DFT results

At the DFT (r2SCAN) level, Ge1 Li2 Se4 Si1 (space group Pmn2₁) shows an electron mass (along b) of 0.29 m_e, an electron mass (along a) of 0.50 m_e and an electron mass (along c) of 0.87 m_e.